DFT results

crystal  symmetry  system  functional  result
Ga3AlN3Sb  Cm  -2.4% biaxial strain in the (001) plane  r2SCAN  lowest optical phonon at the zone centre (negative if imaginary) 117.4 cm⁻¹
cubic CrIr3  Pm-3m  -  AM05  density of states within about 0.2 eV of the Fermi level 0.710 states/eV per atom; mean Fermi velocity 5.792 10⁵ m/s; spin polarisation near the Fermi level 38.89 %; largest spin moment on one atom 1.524 μB